Calculated properties

formula	symmetry	system	functional	remark	result
Rh	Fm-3m	(111) cleavage through a layer of substitutional Ir on Rh sites, 4.0 Ir per nm² or 1 per 4 primitive cells of the plane, neutral cell, cut between atomic planes 2.19 Å apart	PBEsol on rescaled r2SCAN geometries	not checked against measurements	change in rigid work of separation per Ir atom relative to the pure crystal 0.14 eV; critical stress σc for rigid cleavage, estimated at the r²SCAN peak-stress opening 39.1 GPa; relative change in maximum cleavage stress with respect to the pristine crystal, estimated at the separation where the r²SCAN traction peaks 3.4 %
C	Fd-3m	point defect S_{C}, charge +1, spin 1/2, about C3v symmetry, nucleus: C with 4 C at 1.53 to 1.56 Å, 2.45 Å from the atom with the most spin, mean of 3 alike	DD-PBE0 on HSE06 geometries	-	A_iso(¹³C) 39.6 MHz; dipolar ¹³C hyperfine coupling constant T (A∥ = a_iso + 2T) 1.13 MHz; Voronoi spin population of the atom 0.027 electrons
monoclinic ZrO2	-	C_{O}-Al_{Zr} associate, charge +1, at a 3-fold site of O, C1 symmetry, local vibrational mode: the only one, an asymmetric O-C-Al stretch	PBEsol at r2SCAN's lattice	its lab check passed, but had no case like this	mode frequency (harmonic) 981 1/cm
single Al adatom at an Zn-substituted B-type step of Al(111), with every second edge atom replaced by Zn	-	-	transition-state theory on PBEsol with r2SCAN+rVV10's prefactor	the same calculation in r2SCAN+rVV10 missed its lab check on barriers; the adatom is metastable, as it's lower once it enters or rearranges the surface; the added element's arrangement is assumed	hopping rate per path along the step edge, at its foot, at 25 °C 1.3e+06 s⁻¹; hopping rate per path along the step edge, at its foot, at 100 °C 2.5e+07 s⁻¹; hopping rate per path along the step edge, at its foot, at 250 °C 7.6e+08 s⁻¹; hopping rate per path along the step edge, at its foot, at 400 °C 5e+09 s⁻¹
rhombohedral lanthanum aluminum oxide	R3̄c	Bi-on-Al substitution, optimal growth conditions for doping, Bi at 0 eV and Al at -5.39 eV on a chemical-potential scale where the pure elements are 0	r2SCAN with HSE06 band edges	not checked against measurements	energy of formation for net charge +2 with the electron chemical potential at the VBM -1.07 eV; energy of formation for net charge +1 with the electron chemical potential at the VBM 1.81 eV; energy of formation for net charge 0 with the electron chemical potential at the VBM 4.70 eV; formation energy for EF in the middle of the band gap 4.25 eV
Al on Zr's site near the interface of amorphous ZrO2 on amorphous Al2O3	-	2.7 Å into the amorphous ZrO2 from interface 1, at a site bonded to 8 O	HSE06	one site in one model; includes a wider rearrangement of the stack; involves a charge at which the stack's own anions bond to each other; not converged with the cell's size; this method missed its lab check	E(+1/-1) − EV, with EV of amorphous ZrO2 1.56 eV; E_CBM(a-ZrO2) − ε(+1/-1) 3.50 eV; E(+1/-1) − EV, with EV of amorphous Al2O3 1.60 eV; E_CBM(a-Al2O3) − ε(+1/-1) 3.84 eV
monoclinic HfO2, space group P21/c, doped with strontium (6.25% of cation sites) and containing 3.12% compensating oxygen vacancies	-	clamped to the polar phase's (001) plane at 0% biaxial strain, in its own lowest orientation, one quasi-random Hf30Sr2O62 cell	HSE06 on r2SCAN+rVV10 geometries	not checked against measurements	relative energy (polar Pca2_1 film = 0) -16.3 meV per formula unit
ScAl	Pm-3m	Fe on Al's site	PBEsol on r2SCAN geometries	-	atomic magnetic moment of iron 0.92 μ_B
diamond cubic Si	Fd-3m	Mn_{i}-Au_{Si} associate, charge 0, spin 2, about Cs symmetry, nucleus: Si with 4 Si at 2.35 to 2.42 Å and 1 Mn at 2.77 Å, 2.77 Å from the atom with the most spin	HSE06	sensitive to the k-mesh	Voronoi spin population of the atom 0.025 electrons; l = 0 projected spin population in the atom's PAW sphere 0.002 electrons; p contribution to the site's PAW-sphere spin magnetisation 0.006 electrons; d-orbital spin population in the atom's PAW sphere 0.002 electrons
C_O near the a-SiO2/a-InGaZnO4 interface	-	2.5 Å into the amorphous InGaZnO4 from interface 2	HSE06	one site in one model; a metastable level; the glass itself may hold the carrier; includes a wider rearrangement of the stack; its depth differs with its charge; this method missed its lab check	E(+1/0) − EV, with EV of amorphous InGaZnO4 2.20 eV; E(-1/-2) − EV, with EV of amorphous InGaZnO4 1.72 eV
Si dangling bond backed by Si_2O, with added OH, in the interface region of SiO2 on a Si(001) substrate	-	1.3 Å into the Si from interface 1	HSE06	one site in one model; the site was built around H, so may be tight; a lower structure may be missing; its depth differs with its charge; not checked against measurements	reaction energy for passivation exchanging atoms with gas-phase O2 and H2, Fermi level at mid-gap of Si, exothermic negative -4.77 eV; energy of the passivation reaction consuming H2O and liberating 1/2 H2, for a Fermi level in the middle of the Si gap (negative values exothermic) -2.15 eV
Sb-on-Si substitutional center near the interface of SiO2 with the polar basal planes of 4H-SiC	-	1.3 Å into the 4H-SiC from interface 2, the C face, (000-1), of 4H-SiC against SiO2, at a site bonded to 4 C	HISS	one site in one model; shallow levels aren't counted; includes a wider rearrangement of the stack	stable charge state q at EF = EV (4H-SiC) 1 e; stable charge q for a Fermi energy at the 4H-SiC conduction-band edge -1 e
crystalline ScF3	Pm-3m	etch reaction ScF3(s) + 3 C2H6(g) → Sc(C2H5)3(g) + 3 HF(g)	ωB97M-V//r2SCAN+rVV10	only r2SCAN+rVV10 has a lab check's verdict	energy of the overall reaction per atom removed 11.75 eV
(101) face of alpha-cristobalite SiO2 carrying 4.9 hydroxyls per square nanometre as single silanols	-	C atom (in C8H19MoN2S; bonded to N and 3 C; one of 2 alike) of the adsorbed product of the step O-Mo(NtBu)2(NMe2)* + H2S → O-Mo(NtBu)2(SH)* + HNMe2 (earlier: Mo(NtBu)2(NMe2)2 binds at O-H and loses NMe2 as HNMe2), coverage 0.61 per nm²	r2SCAN ΔSCF on r2SCAN+rVV10 geometries	not checked against measurements; the product may have lower forms	core-level C 1s binding-energy shift (relative to C bonded to N and 3 C in gaseous Mo(NtBu)2(NMe2)2) 0.32 eV; initial-state part of the C 1s shift (relative to C bonded to N and 3 C in gaseous Mo(NtBu)2(NMe2)2) 0.76 eV; final-state (screening) part of the C 1s shift (relative to C bonded to N and 3 C in gaseous Mo(NtBu)2(NMe2)2) -0.44 eV
HfO2	Pca2_1	H_{i}-Ta_{Hf} associate, charge -3, spin 1/2, about C1 symmetry, nucleus: Ta with 1 H at 1.79 Å and 6 O at 2.11 to 2.35 Å, part of the defect and with the most spin	r2SCAN on HSE06 geometries	the electron may be partly the host's own	Voronoi spin population of the atom 0.626 electrons
gaseous PdCp2	-	name: bis(cyclopentadienyl)palladium	G0W0@ωB97X-D3(BJ)//ωB97X-D3(BJ)	not checked against measurements; a ground state's spin is unsure	ionisation energy of occupied level 1, counted from the highest, degenerate levels grouped 6.3 eV; ionisation energy of occupied level 2, counted from the highest, degenerate levels grouped 8.2 eV; ionisation energy of occupied level 3, counted from the highest, degenerate levels grouped 8.8 eV; ionisation energy of occupied level 4, counted from the highest, degenerate levels grouped 9.3 eV; ionisation energy of occupied level 5, counted from the highest, degenerate levels grouped 9.9 eV; ionisation energy of occupied level 6, counted from the highest, degenerate levels grouped 9.9 eV
W interstitial in hydrogenated amorphous silicon carbonitride (a-SiCN:H, 21 at.% H)	-	mean over cells' lowest sites	HSE06 on r2SCAN geometries	not checked against measurements; the glass is a bond-switching model; the guest binds to a flaw of the glass in some cells	charge-state transition level (2+/3+) referenced to the VBM 0.59 eV; charge-state transition level (+/2+) referenced to the VBM 0.77 eV; charge-state transition level (0/+) referenced to the VBM 1.20 eV
β-Si3N4(0001) (NH2: 6.0 nm⁻², NH: 6.0 nm⁻²)	-	band of the Si-N stretch of NH2 bonded to Hf and Si (mixed with the motion of the slab's own bonds; 5 modes per cell) at the reacting site before the step N-HfCl3* + NH3 → N-HfCl2(NH2)* + HCl (earlier: HfCl4 binds at N-H and loses Cl as HCl), 1.5 nm² cell	PBEsol	not checked against measurements; rough, from few k-points	integrated IR absorption intensity per cell, summed over both in-plane polarisations 1100 km/mol
the transition state of the gas-phase ligand exchange MoI4 + Zn(C2H5)2 → Mo(C2H5)I3 + Zn(C2H5)I	-	triplet path	ωB97X-D3(BJ)	-	Mo···I separation in the bond undergoing cleavage 2.60 angstrom; MBO(Mo–I) for the breaking bond 1.10; Zn···C separation in the bond undergoing cleavage 2.13 angstrom; MBO(Zn–C) for the breaking bond 0.56; forming Mo–C bond length 2.46 angstrom; Mayer bond order of the forming Mo-C bond 0.47
MgZn3Se4	P-43m	Li on Mg's site, an ordered alloy	r2SCAN	-	Li–Se nearest-neighbour bond length for charge 0 2.45 angstrom; Li off-site displacement, q = 0 0.07 angstrom
NaCl-type AlN with Fe substituting 4.17% of the cations	-	stress-free, one quasi-random Al46Fe2N48 cell	HSE06 on r2SCAN+rVV10 geometries	this method missed its lab check	calculated energy gap (counting any defect levels) 2.59 eV
bulk SiGe (F-43m) in which 1.56% of the silicon sites are occupied by manganese (impurity density 3.7×10²⁰ cm⁻³)	-	ordered alloy, periodic array of neutral dopants, at the undoped r2SCAN lattice, no spin-orbit coupling	LAK on r2SCAN geometries	not checked against measurements; the valence band edge is ill-defined	energy of the lowest majority-spin VBM-derived level relative to the undoped VBM -0.167 eV; spectral weight (SW) of the lowest-energy majority-spin level arising from VBM splitting 69 %; energy shift on doping of the second-lowest component of the split valence band maximum in the majority-spin channel 0.611 eV; share of the valence-band-edge spectral weight in its second-lowest split component (majority spin) 29 %
fluorine at the coincidence interface joining Ru(0001) to β-Si3N4(0001)	-	one solute atom per 1.58 nm², matched at 25:3 surface cells, rotated by 30°, Si3N4 strained by 2.6% and 2.6%	PBEsol	the same calculation in r2SCAN missed its lab check; an idealized interface, with no sites tried inside the Si3N4; the fracture surfaces are metastable; includes a transfer of charge that parted faces wouldn't have	change in ideal work of separation per segregant atom, Rice-Wang thermodynamic model, segregant on the Si3N4 fracture surface (negative if embrittling) -2.62 eV
aqueous reaction Si(CH3)2(OSiH3)(CH=CH2) + HF → SiF(CH3)2(CH=CH2) + SiH3(OH)	-	undissociated molecules at 1 mol/L in pure water, no explicit solvent	PBE0-D3(BJ)/SMD//B3LYP-D4	checked against only a few measurements; the continuum hydrates HF too weakly	ΔG_rxn at 25 °C -32.3 kJ/mol
aqueous oxidation of the Si-H bond of Si-H at a corner of a ten-atom cage cut from silicon and capped with H, as on a (111) face (a cluster model of silicon) by H2O2 with NH3	-	3 further explicit waters, etchant at 1 mol/L, its parts already together, multistep oxidation	PBE0-D3(BJ)/SMD//B3LYP-D4	this method missed its lab check	Gibbs free energy of the reactant complex relative to the separated reactants at 25 °C 22.7 kJ/mol; ΔG‡(TS1) vs. separated reactants (Si–O formation, 25 °C) 64.1 kJ/mol; ΔG of the adduct intermediate with respect to the separate reactants at 25 °C 58.5 kJ/mol; G_rel of TS2 (H–O formation + Si–H scission + O–O scission + H transfer, 25 °C, zero at isolated reactants) 100.1 kJ/mol; ΔG of the product complex vs. separated reactants (25 °C) -379.8 kJ/mol
one additional O atom incorporated in an amorphous Cu50Ta50 matrix	-	mean over cells	r2SCAN on a learned potential's geometries	a learned potential made the glass	mean jump length along the easiest percolating path 1.5 angstrom
hexagonal wurtzite ZnO(0001) surface hydroxylated with 5.6 bridge-bonded OH per nm²	-	reaction O-SnMe3* + H2O → O-SnMe2(OH)* + CH4 (co-reactant's ligand exchange; following O-H* + SnMe4 → O-SnMe3* + CH4; the grafted Sn is bonded to one O of the surface), 1.08 nm² cell	RPBE//r2SCAN+rVV10	r2SCAN+rVV10 missed its lab check on barriers; a higher saddle may lie on the way; the barrier may be largely the molecule's release from another site; the polar slab has an unscreened field; the saddle covers only a later part of the step	activation barrier relative to the adsorbed state 1.36 eV; ETS − E(separated reactants) 0.58 eV
VC	Fm-3m	interstitial F, most stable site, F takes a site of C and pushes that atom out, F next to 6 V and 4 C, host C displaced off the lattice sites	r2SCAN	run without spin, though r2SCAN would give the crystal moments	nearest F–V separation 2.17 angstrom; nearest F–C separation 2.39 angstrom; F offset from the closest perfect-lattice C position (a vacancy) 0.24 angstrom
NiSi2	-	(597) face, fluorite structure, unreconstructed, terrace ending in a whole Si-Ni-Si layer, vicinal to (111), second lowest-energy edge termination in PBEsol at midway chemical potentials, whose least coordinated atom is Si with 5 neighbours, with 1 more Si atom per period than the crystal and its terraces would have	RPBE on rescaled PBEsol geometries	not checked against measurements	surface energy γ (chemical potentials midway between the pure elements' limits) 1.05 J/m2
non-crystalline In–Ga–Zn oxide with [In]:[Ga]:[Zn] = 1:4:1	-	O atom (bonded to 2 In, 1 Ga and 1 Zn; 2.68 Å from the defect) at an O vacancy (charge 0; the missing O was bonded to 1 In and 2 Ga; nearest metals In at 1.2 Å, Ga at 1.6 Å, Ga at 3.2 Å, Ga at 3.3 Å and Ga at 3.4 Å)	r2SCAN	not checked against measurements; a learned potential made the glass; includes a lasting rearrangement of the glass; with the core hole its sign may differ	initial-state oxygen 1s core-electron binding energy minus its mean value in the film without defects -0.10 eV; initial-state ΔBE(O 1s) vs. the same atom without the defect 0.07 eV
(110) MgF2	-	reaction Mg* + F* + C2H6(g) → Mg(C2H5)* + HF(g) at a top Mg atom (originally bonded to 5 F), 1.58 nm² cell	ωB97M-V//r2SCAN+rVV10	not checked against measurements	ΔE_uptake of the ligand 3.57 eV
2H-MoTe2 (P63/mmc) with I on 1% of the Te sites (2.6×10²⁰ cm⁻³)	-	bulk layered crystal, periodic array of neutral dopants, at the undoped r2SCAN+rVV10 lattice	r2SCAN on r2SCAN+rVV10 geometries	not checked against measurements	spin-orbit correction to the Fermi energy measured from the conduction band minimum of the undoped host with rigid bands at the same electron density -0.001 eV